Simulation summary

Crystal, Space group, Case, Method, Remark, Energy of substitution [eV]
MnCrAs, P4/nmm, "Fe incorporated on the Mn sublattice, 1/8 substitution", MACE-MPA-0 (machine-learned potential), doubtful, 0.34